DFT results

Calculations on a (110) film of LaIn (about 14 Å thick, with Cd for the outermost In) with HSE06 yield a DOS near E_F (about ±0.2 eV) of 0.706 states/eV per atom.
Calculations on Hf2Pt2InSb(110) (space group I-42d) (d_slab = 4.5 Å) with HSEsol yield an electron affinity χ of 3.93 eV.
Calculations on YTi2Al4 (space group I4/mmm) with HSE06 (remark: doubtful: it includes the strain energy of another functional's geometry) yield a formation energy from the elements of -0.48 eV atom⁻¹.
Calculations on an In-on-Cd substitution (site 1 of 2) in MgCd2Sn3O6 (space group P1) (1 out of 4) with optB88-vdW (remark: doubtful: it includes the strain energy of another functional's geometry) yield an energy of substitution of 0.47 eV.
With r2SCAN+SOC, we obtain for a Li-on-Ga substitution in ordered Mg7In0.5Ga0.5 (space group P4/mmm) (1 out of 4) (remark: doubtful) a DOS near E_F (about ±0.4 eV) of 0.357 states/eV per atom.
Calculations on K2SCl4Br2 (space group I4/m) with HSE06 yield a computed E_gap of 2.59 eV.
Calculations on a (001) slab of MnSi2 (ca. 15 Å thick, outermost silicon exchanged for germanium) with PBEsol yield a DOS near E_F (about ±0.2 eV) of 0.578 states/eV per atom, a spin polarisation of the electronic states near the Fermi level of 35.29 % and a largest local spin magnetic moment μ_spin of 0.767 μ_B.
With PBEsol, we obtain for ZrPd14Bi (space group P4/mmm) a DOS near E_F (about ±0.4 eV) of 1.027 states/eV per atom.